With DFT-LDA, we obtain for the (101) surface of VCr2Mn3 (space group P4/mmm) (8.0 Å film) (remark: doubtful: it includes the strain energy of another functional's geometry) a surface formation energy of 3.67 J/m². Calculations on the (110) face of Al5CuRu4 (space group P4/m, No. 83) (9.3 Å slab) with SevenNet-0 (machine-learned potential) yield a surface formation energy of 2.44 J/m².